Computed values

At the RPBE level, Ti at the coincidence interface of Ir(111) with Al-terminated α-Al2O3(0001) (one solute atom per 0.77 nm², matched at 3:1 surface cells, rotated by 30°, Al2O3 strained by -1.1% and -1.1%) (remark: not checked against measurements; an idealized interface, with no sites tried inside the Al2O3; the cell's two interfaces act on each other across the thin layer) shows a segregation energy from a substitutional site in bulk Ir (negative if bound) (most stable site) of -0.52 eV.

According to DFT (r2SCAN), cobalt at the coincidence-lattice interface between Ir(111) and the N-terminated (000-1) face of wurtzite-structure AlN (areal solute density 1/0.77 nm⁻², commensurate 4:3 surface cells, θ = 30°, ε(AlN) = 1%, 1%) (remark: not checked against measurements; an idealized interface, with no sites tried inside the AlN) has a segregation energy from a substitutional site in bulk Ir (negative if bound) (most stable site) of -0.27 eV.

At the DFT-PBEsol level, Ru at the Σ7 (321)[-111] symmetric tilt grain boundary in fcc Ir (one solute atom per 0.83 nm²) (remark: the same calculation in r2SCAN missed its lab check) shows a segregation energy from a substitutional site in bulk Ir (negative if bound) (most stable site) of -0.03 eV.

At the DFT (r2SCAN) level, tantalum at the coincidence-lattice interface of iridium (111) with the oxygen-terminated (0001) face of α-quartz SiO2 (solute replacing Ir, d = 0.2 Å from the interface plane, solute density 1/0.83 nm⁻², coincidence cell 13:4, twist 13.9°, ε(SiO2) = -0.4%, -0.4%) (remark: not checked against measurements; an idealized interface, with no sites tried inside the SiO2; the partner has distorted; may depend strongly on the coverage) shows a segregation energy from a substitutional site in bulk Ir (negative if bound) of -1.37 eV.

According to DFT (r2SCAN), fluorine at the coincidence-lattice interface of iridium (111) with the nitrogen-terminated (0001) face of WC-type TaN (solute replacing Ir, d = 1.1 Å from the interface plane, solute density 1/1.02 nm⁻², coincidence cell 16:13, twist 13.9°, ε(TaN) = 2.7%, 2.7%) (remark: not checked against measurements; an idealized interface, with no sites tried inside the TaN; the solute relaxes over 1 Å off that site) has a segregation energy from a substitutional site in bulk Ir (negative if bound) of -2.74 eV.

At the DFT (r2SCAN) level, W at the coincidence interface of Ir(111) with cubic (3C) SiC(111) terminated by Si (areal solute density 1/0.77 nm⁻², commensurate 4:3 surface cells, θ = 30°, ε(SiC) = 1.9%, 1.9%) (remark: not checked against measurements; an idealized interface, with no sites tried inside the SiC) shows a segregation energy from a substitutional site in bulk Ir (negative if bound) (most stable site) of -0.06 eV.

According to DFT (r2SCAN), Ru at the coincidence interface of Ir(111) with bcc Ta(110) (one solute atom per 0.77 nm², matched at 6:5 surface cells, rotated by 19.5°, Ta strained by 0.8% and -1.3%) (remark: not checked against measurements; an idealized interface, with no sites tried inside the Ta) has a segregation energy from a substitutional site in bulk Ir (negative if bound) (most stable site) of 0.04 eV.